Computed values

Formula & Symmetry & System & Functional & Remark & Result & experiment \\
\hline
CdAu2Al & P4/mmm & - & DFT-r2SCAN & - & product of resistivity and electron mean free path in the ab plane 10.62 10⁻¹⁶ Ω m²; c-axis resistivity–mean free path product 10.57 10⁻¹⁶ Ω m² & - \\
CaCoAuGe2 & #22 & - & PBEsol+SOC & - & average DOS within approximately ±0.4 eV of the Fermi level 0.596 states/eV per atom; largest single-site spin moment (m_max) 1.130 μ_B; maximum absolute site-resolved orbital moment m_orb 0.089 μ_B & - \\
Pb2Zn2SSe3 & #160 & cell parameters taken from Hg2Zn2SSe3 & DFT-HSE06 & - & calculated minimum vertical band gap 1.499 eV & - \\
γ-TiAl & - & - & DFT-r2SCAN & - & lattice parameter a 2.814 Å; c lattice constant 4.054 Å; crystal density 3.870 g/cc; mean nearest-neighbor separation 2.814 Å & TiAl (tetragonal P4/mmm): a = 2.831, c = 4.067 Å (phase in multiphase Ta-doped Ti-Al alloy, XRD Rietveld refinement); TiAl (γ, P4/mmm): density 3.7 g/cm³ \\
IrRhAl2 & #225 & - & r2SCAN+rVV10 & - & volume per atom 13.2 Å³ per atom & - \\
Ge4S3Se3Te2 & #156 & cell parameters taken from Sn4S3Se3Te2 & HISS & - & calculated E_g 0.00 eV & - \\
Cu3InFe2S6 & #5 & - & DFT-PBEsol & not the ground state & crystal density 4.629 g/cc; mean nearest-neighbor separation 2.250 Å; lattice parameter a 11.77 Å; lattice constant b 5.263 Å; c lattice constant 7.441 Å; conventional-cell β 108.4 degrees & - \\
RbCsPdC2 & #156 & - & DFT-HSE06 & - & calculated E_g 2.54 eV & - \\
InGa5BN7 & #160 & - & PET-OMAD-S (machine-learned potential) & doubtful: the cell is unstable against strain in DFT & second-order elastic constant C11 185.3 GPa; second-order elastic constant C12 238.1 GPa; second-order elastic constant C13 93.96 GPa; second-order elastic constant C33 421.4 GPa; second-order elastic constant C44 74.39 GPa & - \\
CuPtAgAl & #216 & - & DFT-HSE06 & - & ΔE_f -0.38 eV atom⁻¹ & - \\
PdGa2 & #225 & - & DFT-PBEsol & - & ΔE_f -0.45 eV atom⁻¹ & - \\
InB4N3As2 & #160 & - & DFT-r2SCAN & - & average DOS within approximately ±0.2 eV of the Fermi level 0.055 states/eV per atom & - \\